Simulation summary

[r²SCAN+rVV10] non-crystalline silicon phosphorus zinc oxide (Si0.62P0.2Zn0.18O1.92) (remark: a learned potential made the glass; this method failed its lab check; its conductivities tend to be low): thermal conductivity at 100 K from Allen-Feldman theory = 0.406 W/(m K), thermal conductivity at 150 K from Allen-Feldman theory = 0.540 W/(m K), thermal conductivity at 200 K from Allen-Feldman theory = 0.633 W/(m K), thermal conductivity at 250 K from Allen-Feldman theory = 0.700 W/(m K), thermal conductivity at 400 K from Allen-Feldman theory = 0.823 W/(m K), thermal conductivity at 500 K from Allen-Feldman theory = 0.869 W/(m K)